Computed values

At the r2SCAN level, Na4O12Si3Sn2 [R-3c] shows an occupation n_5s per Sn atom of 0.6, an occupied Sn 5s band center relative to the valence band maximum of -7.32 eV, an occupation n_5p per Sn atom of 0.9, an occupied Sn 5p band center relative to the valence band maximum of -4.65 eV, an occupation n_3p per Si atom of 0.9 and an occupied Si 3p band center relative to the valence band maximum of -3.81 eV.
At the r2SCAN level, SrYCuSe3 [Pnma] shows an occupation n_4d per Y atom of 1.9, an occupation n_3d per Cu atom of 9.8, an occupied Cu 3d band center relative to the valence band maximum of -1.86 eV, an occupation n_4p per Se atom of 5.0 and an occupied Se 4p band center relative to the valence band maximum of -2.79 eV.
At the r2SCAN level, Co2HfP2 [I4/mmm] shows an occupation n_5d per Hf atom of 3.2, a mean energy of the filled hafnium 5d states measured from the Fermi level of -4.01 eV, an occupation n_3d per Co atom of 8.0, a mean energy of the filled cobalt 3d states measured from the Fermi level of -2.86 eV, an occupation n_3p per P atom of 3.6 and a mean energy of the filled phosphorus 3p states measured from the Fermi level of -6.41 eV.
According to r2SCAN, AlHf6Zn5 [Immm] has an occupation n_5d per Hf atom of 3.5, a mean energy of the filled hafnium 5d states measured from the Fermi level of -2.27 eV, an occupation n_3d per Zn atom of 9.9, a mean energy of the filled zinc 3d states measured from the Fermi level of -7.69 eV, an occupation n_3p per Al atom of 2.7 and a mean energy of the filled aluminum 3p states measured from the Fermi level of -3.08 eV.
According to r2SCAN+U, gamma-HMnO2 has an occupation n_3d per Mn atom of 4.9, an occupied Mn 3d band center relative to the valence band maximum of -3.55 eV, an occupation n_2p per O atom of 5.1, an occupied O 2p band center relative to the valence band maximum of -3.85 eV, an occupation n_1s per H atom of 0.3 and an occupied H 1s band center relative to the valence band maximum of -7.09 eV.
At the r2SCAN level, As4Ni7Ti3 [C2/m] shows an occupation n_4p per As atom of 3.9 and a mean energy of the filled arsenic 4p states measured from the Fermi level of -5.22 eV.
According to r2SCAN, Co6MoTa [Pmm2] has an occupation n_5d per Ta atom of 4.2, a mean energy of the filled tantalum 5d states measured from the Fermi level of -3.07 eV, an occupation n_4d per Mo atom of 5.4, a mean energy of the filled molybdenum 4d states measured from the Fermi level of -3.08 eV, an occupation n_3d per Co atom of 7.7 and a mean energy of the filled cobalt 3d states measured from the Fermi level of -2.59 eV.
At the r2SCAN+rVV10 level, C3H4AgN3 [Pna21] shows an occupation n_1s per H atom of 0.7 and an occupied H 1s band center relative to the valence band maximum of -5.85 eV.